compound & space group & case & method & remark & result \\
\hline
Ir1 La4 Ni3 & Pm & - & r²SCAN & - & shear modulus 12 GPa; Young's modulus 35 GPa \\
Ge1 Sn1 Zr1 & Cmcm & - & r²SCAN & - & volume 21 Å³/atom \\
Cs1 S3 Se3 & P-1 & - & r2SCAN+rVV10 & - & mean surface energy of the equilibrium shape 0.18 J/m²; share of the equilibrium shape on its main form of face 20 %; flatness of the equilibrium shape 1.26; elongation of the equilibrium shape 1.04; sphericity of the equilibrium shape 0.91; formation energy of a 5 nm particle -0.311 eV per atom \\
Be1 Se4 Zn3 & P-43m & (110)-oriented surface & r2SCAN+rVV10 & - & semilocal electron affinity 3.53 eV; semilocal ionisation energy 6.02 eV \\
MnCo6Al5 & Cmmm & - & r²SCAN & - & formation energy -0.5 eV/atom \\
Mn1 O14 Ti1 V4 & P-3 & - & r2SCAN+U & the magnetic order is undecided & net magnetic moment 0.1 μB/atom \\
Ni9 Si1 & P-1 & - & r2SCAN, from the Fermi surface & - & mean plasma frequency 4.68 eV \\
O12 Sb4 Si3 & I-43d & - & r2SCAN+rVV10 & - & hole self-trapping energy 0.44 eV; depth of the self-trapped hole's level 1.41 eV \\
TlHo3(AsO4)4 & P-4m2 & (100) surface & band alignment in G0W0 (on r2SCAN's bands) & 4f levels left out & ionisation energy by G0W0 9.75 eV; electron affinity by G0W0 at the most stable face 5.12 eV \\
Os3 Pr2 & Immm & (001)-oriented surface & r2SCAN+rVV10 & - & work function 1.9 eV \\
Au1 Ga1 Mg1 & F-43m & - & r²SCAN & - & bulk modulus 80 GPa \\
Hf1 N3 Ti2 & C2/m & (10-1)-oriented surface & r²SCAN & - & surface energy 1.5 J/m2 \\